First-principles data

We ran MS2 on a F atom occupying an O lattice site in titanium orthosilicate (F-43m) (25% F) and found that its net spin moment of the cell is 1 μB and its largest spin moment on one atom is 0.824 μB.
We ran PBE on AlGaIn2N4 (Cm) and found that its mean electron mass is 0.10 m_e.
We ran PBEsol on the (11-20) surface of Pt3NiAl6 (P3m1) (8.3 Å film) and found that its mean distance to the nearest neighbour is 2.478 Å, its distance between the film's outermost nuclei is 6.362 Å and its shortest distance between two atoms is 2.388 Å.
When the δ-hafnium mononitride (001) surface (4.5 Å film) is calculated with r2SCAN (remark: doubtful: it includes the strain energy of another functional's geometry), the surface energy is 1.71 J/m2.
We ran HSE06@PBE on the (010) surface of Nb2O5 (Pmmn) (19.3 Å film) and found that its electron affinity is 3.80 eV. In experiments on Nb2O5 (phase not stated), the electron affinity is 4.25 eV (from conduction band minimum versus vacuum).
When the 211 MAX phase vanadium aluminium carbide (10-10) surface (7.6 Å film) is calculated with PBE, the mean distance to the nearest neighbour is 2.158 Å, the distance between the film's outermost nuclei is 6.798 Å and the shortest distance between two atoms is 1.961 Å.
We ran r2SCAN on Ni substituting for Si in Pd2GeSi (Pmc21) (1 in 8) (remark: doubtful: it includes the strain energy of another functional's geometry) and found that its substitution energy is 0.85 eV.
We ran PBE+SOC on PbSn2SSe2 (P-3m1) (remark: doubtful: the gap is so narrow that the bands may be inverted) and found that its mean electron mass is 0.10 m_e.